With DFT-LDA, we obtain for Zr2Ir (space group I4/mcm) (+1% biaxial strain in the (001) plane) a volume of 19 Å³/atom.

With SevenNet-l3i5 (machine-learned potential), we obtain for Cr$_2$HfCN$_2$ (space group P3m1) a volume of 10 Å³/atom.